Computed values

Q: What does revPBE+D3 give for bismuthinite (bismuth sulphide) (space group Pnma) (remark: the highest of several in any direction)?
A: The LO phonon frequency at Γ is 298 cm-1.

Task: estimate the r²SCAN+D3 result for ErPO4 (space group I41/amd) (remark: the highest of several in any direction).
Answer: LO phonon frequency at Γ 1198 cm-1